{"compound": "a bilayer of α-In2Se3-type In2S3 (fourfold side down) on α-In2Se3-type In2S3 (fourfold side up) midway between AcBbA BcCaB and AcBbA CaAbC stacking", "system": "under a vertical pressure of 8 GPa, sites lettered from the bottom, anions in capitals", "method": "HSE06-D3(BJ) on r2SCAN+rVV10 geometries", "remark": "not checked against measurements; a layer's own planes slip at some shifts, so it may keep its form only by symmetry; sensitive to the layer spacing, which this method didn't relax", "energy (enthalpy) relative to AcBbA BcCaB stacking [meV per unit cell]": 104.26}